Formula; System; Theory; Remark; Binding energy of the Rh 3d5/2 photoemission line (zero at the Fermi level, calibrated using one measured line) [eV]; E_B(Rh 3d5/2) − E_B(substrate Rh 3d5/2) [eV]
bare Rh(111); "surface Rh atom (bonded to 9 Rh, and to Mo of the adsorbate; 0.1 Å below the adsorbate-free surface's top heavy atom) beside the adsorbed product of the step MoCl5 → MoCl4* + Cl*, coverage 1.01 per nm²"; PBEsol ΔSCF on r2SCAN+rVV10 geometries; "its lab check passed, but had no case like this; the product may have lower forms"; 307.29; 0.08